compound, system, method, remark, result
"SiO2(101) (α-cristobalite, 4.9 Si-H/nm²)", "reaction HfCp(NMe2)3 → Hf(C5H5)(NMe2)2* + NMe2* (opening one of the surface's Si-O bonds; HfCp(NMe2)3 = (cyclopentadienyl)tris(dimethylamido)hafnium), 1.63 nm² cell", optB88-vdW//r2SCAN+rVV10, r2SCAN+rVV10 missed its lab check on barriers; a lower path may exist, activation barrier (from the adsorbed state) 2.77 eV; transition-state energy (relative to the separated reactants) 1.93 eV
bare TiN(100), "reaction Cu(dmap)2 → C10H23CuN2O2* + H* (by C-H scission, with the H going to the surface's N; Cu(dmap)2 = bis(1-dimethylamino-2-propoxo)copper), 1.78 nm² cell, gas at 10 Pa", transition-state theory on rev-vdW-DF2//r2SCAN+rVV10, this method missed its lab check on sticking probabilities; the adsorbed molecule has a nearly broken bond; with estimated vibrations, log10 of the rate constant of the reaction from the adsorbed state in s⁻¹ (250 °C) 0.1
non-crystalline HfO2 with an areal fluorine density of 6.7 atoms nm⁻², "reaction [C4H9S]* + MoO2Cl2 → Cl* + [C4H9S]MoO2Cl at a full inhibitor layer of butanethiol (bound by BuSH + F* → C4H9S* + HF; 4.2 per nm²), 1.19 nm² cell", r2SCAN+rVV10, not checked against measurements; one patch of a glass that a learned potential made; the slab has a lower form, reaction energy (from the separated reactants to the adsorbed products) -0.85 eV; reaction energy (from the separated reactants to the separated products) 0.29 eV
bare (111) face of copper, "reaction Ru(PhEt)(Et-chd) → Ru(PhEt)* + Et-chd* (Ru(PhEt)(Et-chd) = (1-ethyl-1,4-cyclohexadiene)(ethylbenzene)ruthenium) at a full inhibitor layer of acetylacetone (enol) (bound by Hacac → C5H7O2* + ½ H2; 2.7 per nm²), less one molecule per cell,, 1.48 nm² cell", rev-vdW-DF2//r2SCAN+rVV10, "not checked against measurements; a spectator ligand has slipped on or left its metal; the inhibitors move aside, over an unknown barrier", reaction energy (from the separated reactants to the adsorbed products) 0.44 eV
bare (110) face of tungsten, "H2 adsorbed on a full inhibitor layer of aniline (bound by aniline → C6H6N* + ½ H2; 2.7 per nm²), 1.48 nm² cell", transition-state theory on r2SCAN+rVV10, this method missed its lab check on layers' densities and losses, log10 of the prefactor of molecular desorption in s⁻¹ (250 °C) 12.6; log10 of the rate constant of molecular desorption in s⁻¹ (150 °C) 12.8; log10 of the rate constant of molecular desorption in s⁻¹ (250 °C) 12.8; log10 of the rate constant of molecular desorption in s⁻¹ (350 °C) 12.7; log10 of the rate constant of molecular desorption in s⁻¹ (450 °C) 12.7
bare Ru(0001), "reaction [C4H10Si]* + Ru(tmm)(CO)3 → [C4H10Si]Ru(tmm)(CO)2* + CO (Ru(tmm)(CO)3 = tricarbonyl(trimethylenemethane)ruthenium) at a full inhibitor layer of butylsilane (bound by SiH3(nBu) → SiC4H10* + H2; 6.3 per nm²), less one molecule per cell,, 1.57 nm² cell, gas at 10 Pa", transition-state theory on rev-vdW-DF2//r2SCAN+rVV10, "not checked against measurements; a structure isn't fully relaxed; from a constrained structure, not a true saddle; the reference layer relaxed to a lower form; with estimated vibrations", log10 of the rate constant of the reaction from the adsorbed state in s⁻¹ (250 °C) -52.7